* Al1 Cd2 Li1 Se4 (I-4): GGA-PBEsol elastic constant C13 37.39 GPa, elastic constant C33 58.43 GPa, elastic constant C44 21.44 GPa, ν (Hill average) 0.337, polycrystalline P-wave velocity 3.762 km/s, transverse elastic wave velocity in the polycrystal 1.867 km/s